Calculations on hexagonal SnS$_2$ (#187) with HLE16 yield an optical absorption threshold at 10 per micron of 2.538 eV, a reflectivity at 589 nm of 24.46 %, a n(589 nm) of 2.956, a k (589 nm) of 0.058, a n(193 nm) of 2.725 and a k (193 nm) of 1.632. Measurements on SnS2 (P-3m1) find a refractive index of 2.16 (along c). With r2SCAN meta-GGA, we obtain for tetragonal Cd$_2$Zn$_2$SSe$_3$ (#113) (with the lattice vectors of Mg$_2$Zn$_2$SSe$_3$) an optical absorption threshold at 10 per micron of 3.209 eV, a reflectivity at 589 nm of 22.61 %, a n(589 nm) of 2.777, a k (589 nm) of 0.297, a n(193 nm) of 2.402 and a k (193 nm) of 2.107. With DSH, we obtain for delafossite AlAgO$_2$ (#166) an optical absorption threshold at 10 per micron of 5.009 eV, a reflectivity at 589 nm of 13.21 %, a n(589 nm) of 2.142, a k (589 nm) of 0.000, a n(193 nm) of 2.386 and a k (193 nm) of 2.092. Calculations on orthorhombic CuNaSe (#67) (ε$_{biax}$ = +2% in the (001) plane) with DD-r²SCANH yield an optical absorption threshold at 10 per micron of 4.445 eV, a reflectivity at 589 nm of 14.37 %, a n(589 nm) of 2.221, a k (589 nm) of 0.000, a n(193 nm) of 1.937 and a k (193 nm) of 1.621. With r2SCAN meta-GGA, we obtain for monoclinic Ca$_5$B$_3$O$_9$F (#8) (shear strain of +2.25% between the [100] and [010] directions) an optical absorption threshold at 10 per micron of 6.838 eV, a reflectivity at 589 nm of 6.664 %, a n(589 nm) of 1.696, a k (589 nm) of 0.000, a n(193 nm) of 2.071 and a k (193 nm) of 0.092. Calculations on Sr2SnBr8 (C2/m) with HLE17 yield an optical absorption threshold at 10 per micron of 2.767 eV, a reflectivity at 589 nm of 11.57 %, a n(589 nm) of 1.980, a k (589 nm) of 0.275, a n(193 nm) of 2.416 and a k (193 nm) of 0.631. Calculations on orthorhombic CdLa$_2$O$_4$ (#64) (with the lattice vectors of La$_2$CuO$_4$) with HSE06 hybrid DFT yield an optical absorption threshold at 10 per micron of 5.342 eV, a reflectivity at 589 nm of 14.62 %, a n(589 nm) of 2.238, a k (589 nm) of 0.000, a n(193 nm) of 2.957 and a k (193 nm) of 0.730. With r2SCAN meta-GGA, we obtain for Rb2NaCoH6 (P-3m1) (+2.4% shear strain between [0001] and [1-100]) an optical absorption threshold at 10 per micron of 4.310 eV, a reflectivity at 589 nm of 8.333 %, a n(589 nm) of 1.812, a k (589 nm) of 0.000, a n(193 nm) of 1.229 and a k (193 nm) of 0.605. With r2SCAN meta-GGA, we obtain for Al4CO4 (Cmc21) (+4.5% shear strain between [010] and [100]) an optical absorption threshold at 10 per micron of 5.589 eV, a reflectivity at 589 nm of 8.360 %, a n(589 nm) of 1.813, a k (589 nm) of 0.000, a n(193 nm) of 2.280 and a k (193 nm) of 0.394. Experiment gives unstrained Al4CO4 (orthorhombic) a refractive index of 1.985 (at 589 nm, least principal value). Calculations on orthorhombic Ca$_2$CdPBi (#36) with HSE06 hybrid DFT yield an optical absorption threshold at 10 per micron of 2.080 eV, a reflectivity at 589 nm of 38.90 %, a n(589 nm) of 4.255, a k (589 nm) of 0.493, a n(193 nm) of 1.110 and a k (193 nm) of 2.059. Calculations on MgAl2O4 spinel (Fd-3m) with HSE06 hybrid DFT (remark: doubtful: the k-mesh, or the interpolation on it, may be too coarse) yield an optical absorption threshold at 10 per micron of 7.454 eV. Calculations on monoclinic SO$_3$ (#14) (ε$_{biax}$ = +3% in the (001) plane) with TASK yield an optical absorption threshold at 10 per micron of 7.787 eV, a reflectivity at 589 nm of 5.223 %, a n(589 nm) of 1.593, a k (589 nm) of 0.000, a n(193 nm) of 1.784 and a k (193 nm) of 0.000. With r2SCAN meta-GGA, we obtain for tetragonal CrBO$_4$ (#82) an optical absorption threshold at 10 per micron of 2.366 eV, a reflectivity at 589 nm of 20.52 %, a n(589 nm) of 2.655, a k (589 nm) of 0.062, a n(193 nm) of 1.067 and a k (193 nm) of 1.117. Calculations on tetragonal Al$_2$ScYN$_4$ (#119) with r2SCAN meta-GGA yield an optical absorption threshold at 10 per micron of 3.019 eV, a reflectivity at 589 nm of 24.07 %, a n(589 nm) of 2.923, a k (589 nm) of 0.094, a n(193 nm) of 2.820 and a k (193 nm) of 1.194. Calculations on orthorhombic ZnCu$_2$SiS$_4$ (#31) (+1.5% [001] uniaxial strain) with DFT (PBEsol) yield an optical absorption threshold at 10 per micron of 2.800 eV, a reflectivity at 589 nm of 27.48 %, a n(589 nm) of 3.199, a k (589 nm) of 0.122, a n(193 nm) of 2.403 and a k (193 nm) of 1.915. Calculations on triclinic Li$_2$MgSiS$_4$ (#1) with r2SCAN meta-GGA yield an optical absorption threshold at 10 per micron of 4.343 eV, a reflectivity at 589 nm of 13.81 %, a n(589 nm) of 2.183, a k (589 nm) of 0.000, a n(193 nm) of 2.552 and a k (193 nm) of 1.277. Calculations on tetragonal Pb$_2$GeO$_4$ (#139) with DFT-LDA yield an optical absorption threshold at 10 per micron of 2.844 eV, a reflectivity at 589 nm of 25.99 %, a n(589 nm) of 3.080, a k (589 nm) of 0.003, a n(193 nm) of 2.246 and a k (193 nm) of 2.173. Calculations on Al2Te3 (I41md) with DFT (PBEsol) yield an optical absorption threshold at 10 per micron of 2.677 eV, a reflectivity at 589 nm of 28.61 %, a n(589 nm) of 3.299, a k (589 nm) of 0.074, a n(193 nm) of 1.301 and a k (193 nm) of 2.241. With SCAN, we obtain for tetragonal TaLuO$_4$ (#141) an optical absorption threshold at 10 per micron of 5.827 eV, a reflectivity at 589 nm of 12.02 %, a n(589 nm) of 2.061, a k (589 nm) of 0.000, a n(193 nm) of 3.136 and a k (193 nm) of 0.913. Calculations on AuGaSe2 (P42/m) with TASK yield an optical absorption threshold at 10 per micron of 3.976 eV, a reflectivity at 589 nm of 13.49 %, a n(589 nm) of 2.161, a k (589 nm) of 0.000, a n(193 nm) of 2.640 and a k (193 nm) of 1.415. With HSE06 hybrid DFT, we obtain for alpha-Cu$_2$BaSe$_2$ (under biaxial strain of +3% in the (001) plane, other dimensions fixed) an optical absorption threshold at 10 per micron of 2.790 eV, a reflectivity at 589 nm of 24.93 %, a n(589 nm) of 2.976, a k (589 nm) of 0.222, a n(193 nm) of 2.119 and a k (193 nm) of 1.392. Calculations on tetragonal Ca$_2$KCsSb$_2$ (#99) with TPSS yield an optical absorption threshold at 10 per micron of 2.118 eV, a reflectivity at 589 nm of 31.75 %, a n(589 nm) of 3.520, a k (589 nm) of 0.448, a n(193 nm) of 0.891 and a k (193 nm) of 1.106. Calculations on orthorhombic HgCd$_3$S$_4$ (#38) (ε$_{biax}$ = -0.75% in the (010) plane) with mBJ yield an optical absorption threshold at 10 per micron of 3.152 eV, a reflectivity at 589 nm of 16.87 %, a n(589 nm) of 2.394, a k (589 nm) of 0.026, a n(193 nm) of 2.264 and a k (193 nm) of 1.102. With r2SCAN meta-GGA, we obtain for trigonal MgGeF$_6$ (#163) an optical absorption threshold at 10 per micron of 7.754 eV, a reflectivity at 589 nm of 2.953 %, a n(589 nm) of 1.415, a k (589 nm) of 0.000, a n(193 nm) of 1.524 and a k (193 nm) of 0.000.